formula & symmetry & case & functional & result \\
\hline
Mn5GeO12 & No. 65 & - & r²SCAN & largest local moment 2.42 μB; volume magnetization μ0M 0.00 T; FM stabilisation energy against the most favourable competing order -49 meV per magnetic atom \\
Al2CrN3 & No. 36 & - & GGA-PBEsol & crystal density 3.82 g/cm³; signed distance to the hull of all other phases (positive above) 291 meV atom⁻¹; DOS at the Fermi level 0.44 per eV per atom \\
Y2O2Se & P63/mmc & - & r2SCAN+rVV10 & crystal density 5.58 g/cm³; signed distance to the hull of all other phases (positive above) -93 meV atom⁻¹; cohesion energy 6.88 eV atom⁻¹ \\
Na2PbNiO4 & No. 20 & temperature: 300 & Boltzmann equation in PET-OMat, on a structure that the potential relaxed and DFT didn't & average lattice thermal conductivity at 300 K from the Boltzmann transport equation with a machine-learned potential 3.59 W/(m K); lattice thermal conductivity along the most conductive direction at 300 K from the Boltzmann transport equation with a machine-learned potential 3.85 W/(m K); κL along the lowest-κ direction at 300 K (MLIP, BTE) 3.16 W/(m K); ratio of κL along the most conductive direction to that along the least conductive at 300 K (Boltzmann transport, ML interatomic potential) 1.22; mean lattice contribution to the thermal conductivity at 300 K with all elements monoisotopic (Boltzmann equation, machine-learnt potential) 3.59 W/(m K); average fractional linewidth Γ/ω at T = 300 K from the phonon BTE with an ML potential 2.80 % \\